First-principles data

crystal; space group; method; mean interband ε2 from 800 to 2500 nm
scandium nickel silicide Sc2Ni3Si5; Ibam, #72; DFT (r2SCAN); 37
calcium titanium niobium nitride Ca3TiNb3N8; R-3m, #166; DFT (r2SCAN); 1.5
Bi3S2Se2; C2/m, #12; r2SCAN+rVV10; 7.2
Ti-Ag-Zn compound TiAgZn4; P6/mmm, #191; DFT (r2SCAN); 25
Mg-Hf-Au compound Mg4HfAu5; P4/mmm, #123; DFT (r2SCAN); 44
Lu-Ir-Ga compound Lu3Ir3Ga8; Immm, #71; DFT (r2SCAN); 32
Y-Rh-Au compound Y4Rh3Au; P4/mmm, #123; DFT (r2SCAN); 31
Mn5Si; Cmmm; DFT (r2SCAN); 34
Nb5S2Se2; C2/m, #12; DFT (r2SCAN); 37
magnesium tantalum aluminum boride Mg2TaAlB8; P6/mmm, #191; DFT (r2SCAN); 20
titanium niobium carbide TiNbC2; R-3m, #166; DFT (r2SCAN); 8.7
MgZr2Ir2; Immm; DFT (r2SCAN); 29
Ti-Cu-Ga compound TiCuGa2; P4/mmm, #123; DFT (r2SCAN); 20
platinum gold antimonide PtAuSb; C2/m, #12; DFT (r2SCAN); 53
Pt9SbSi2; P4/mmm, #123; DFT (r2SCAN); 18
yttrium platinum silicide Y3Pt7Si4; C2/m, #12; DFT (r2SCAN); 34